Crystal	Case	Theory	Remark	Result
amorphous InGaZnO4 of low density (4.75 g/cm³)	O atom (bonded to 2 In and 1 Zn; 2.55 Å from the defect) at interstitial H (charge -1; as a hydroxyl; nearest metals Zn at 2.4 Å, In at 2.7 Å, In at 2.8 Å, Zn at 2.9 Å and In at 2.9 Å)	LAK on r2SCAN geometries	such values missed their lab check; a learned potential made the glass; metals trap two of the electrons, and in HSE06 such forms are almost never as stable as charge +1; includes a lasting rearrangement of the glass	¹⁷O quadrupolar coupling constant C_Q 5.02 MHz
amorphous Si3N4 with surface densities of 4.3 NH2 and 4.3 NH per nm²	reaction [C2F3O2]* + Ru(EtCp)2 → EtCp* + [C2F3O2]Ru(EtCp) (Ru(EtCp)2 = bis(ethylcyclopentadienyl)ruthenium) at a full inhibitor layer of CF3COOH (bound by CF3COOH + NH2* → C2O2F3* + NH3; 3.4 per nm²), less one molecule per cell,, 1.16 nm² cell, gas at 10 Pa	transition-state theory on optB88-vdW//r2SCAN+rVV10	not checked against measurements; from a constrained structure, not a true saddle; its edge-sharing tetrahedra may be unusually reactive; one patch of a glass that a learned potential made; the slab has a lower form; with estimated vibrations	log10(k/s⁻¹) from the adsorbed state at 250 °C -33.3
amorphous carbon-doped silicon oxide (SiCOH) with a methyl/Si molar ratio of two thirds (represented by Si27C18O45H54)	one H2O molecule, at one cell's lowest site, centred 1.96 Å from the nearest atom of the undisturbed glass, closest contact H to O 2.15 Å	r2SCAN+rVV10	not checked against measurements; the glass is a bond-switching model	incorporation energy relative to the isolated gas species (negative if bound) -0.50 eV; zero-point energy (ZPE) contribution to the energy of solution 0.08 eV
thermal ALD cycle MoF5 → purge → SiH4 → purge → H2 → purge for Mo3Si on the Si-terminated (110) surface of Mo3Si	doses: 10 Pa for 2 s then 100 Pa for 10 s then 100 Pa for 10 s, with 5 s purges	a mean-field microkinetic model on r2SCAN+rVV10//rev-vdW-DF2 (worse than guessing on published processes)	this model missed its lab check; growth from the precursor alone may be false; some by-products' volatility is assumed; saturation is unsure, as dense layers rebuild the surface; no growth of Mo3Si; that may be false, as this functional puts deposition too far uphill	net GPC (Mo, 100 °C) 0.14 atoms/nm²; net GPC (Si, 100 °C) 0.28 atoms/nm²
reaction NH3* → NH2* + H* on Ru(0001) precovered with 1.3 chd per nm²	1.59 nm² cell, chd: 1,3-cyclohexadiene	harmonic transition-state theory on RPBE//rev-vdW-DF2	the search may have missed a lower arrangement of the layer	log10(k1/s⁻¹), forward step, T = 200 °C 1.0; log10(k1/s⁻¹), forward step, T = 300 °C 3.1; log10(k1/s⁻¹), forward step, T = 400 °C 4.6; base-10 logarithm of the per-site reverse rate constant in s⁻¹ at 300 °C and unit coverages 2.4
free-standing (-101) slab of monoclinic (P21/c) ZrO2 with 8 cation layers	with 1 × (3 O replaced by 2 N) on each face per 35 Å² cell	r2SCAN+rVV10	not checked against measurements	average Bader charge on the cations of cation plane 1, counting inwards from the surface (mean of the two sides) 2.51 e; average Bader charge on the cations of cation plane 2, counting inwards from the surface (mean of the two sides) 2.56 e; average Bader charge on the cations of cation plane 3, counting inwards from the surface (mean of the two sides) 2.64 e; average Bader charge on the cations of cation plane 4, counting inwards from the surface (mean of the two sides) 2.68 e
amorphous SiO2 with 4.1 OH per nm²	reaction O-H* + Hf(NMe2)4 → O-Hf(NMe2)3* + HNMe2 (Hf(NMe2)4 = tetrakis(dimethylamido)hafnium) at a full inhibitor layer of butanoic acid (bound by nPrCOOH + OH* → C4H7O2* + H2O; 3.4 per nm²), 1.45 nm² cell	r2SCAN+rVV10	an unconfirmed saddle; one patch of a glass that a learned potential made; the slab has a lower form	QTAIM charge of the reacting O atom at the transition state -1.52 e; QTAIM charge of the reacting H atom at the transition state 0.62 e; QTAIM charge of the reacting Hf atom at the transition state 2.47 e; QTAIM charge of the reacting N atom at the transition state -1.22 e
c-boron phosphide	Cr(B), charge +1, 2 unpaired electrons, no free-carrier scattering, 1e20 defects/cm³	HSE06 (partly with r2SCAN force constants) + T-matrix and Boltzmann transport	the same calculation in r2SCAN missed its lab check on dopants that give free carriers; leaves out scattering by the defect's spin or reorientation; from a small supercell, whose images affect the defect strongly	⟨τph-def⁻¹⟩ at 1.5 THz 0.27 ns⁻¹; ⟨τph-def⁻¹⟩ at 2 THz 1.0 ns⁻¹; ⟨τph-def⁻¹⟩ at 3 THz 18 ns⁻¹; ⟨τph-def⁻¹⟩ at 4 THz 430 ns⁻¹; ⟨τph-def⁻¹⟩ at 6 THz 98 ns⁻¹; ⟨τph-def⁻¹⟩ at 8 THz 160 ns⁻¹